Crystal & Symmetry & System & experiment & Method & Result \\
\hline
FeBiSbTe$_{4}$ & - & 2D sheet & - & HSEsol & magnetic moment per atom 0.57 μB/atom \\
LaThW2B8 & Amm2 & +1.5% biaxial strain in the (001) plane & - & PBEsol & mean density of states in a window of roughly ±0.4 eV centred on E$_{F}$ 0.251 states/eV per atom; E(ε) − E(0) 8.030 meV atom⁻¹; mean in-plane stress (negative in compression) 7.284 GPa \\
NiCu$_{3}$ & Cmmm & under 1.5 GPa pressure & - & r2SCAN & mean density of states in a window of roughly ±0.2 eV centred on E$_{F}$ 0.479 states/eV per atom; mean magnitude of the group velocity on the Fermi surface 5.817 10⁵ m/s \\
cadmoselite (CdSe) & - & - & band gap = 1.7 eV (hexagonal) & GW (G0W0 from PBE) & calculated electronic band gap 1.12 eV \\